Calculated properties

1. PbHgSe₂ (P4̄m2, #115), biaxial ε_∥ = +2%, (110) plane: M11 computed band gap E_g 4.54 eV
2. ScK₂SbTe₃S (Pm, #6), under uniaxial strain of +2.4% in the [001] direction: TASK computed band gap E_g 2.06 eV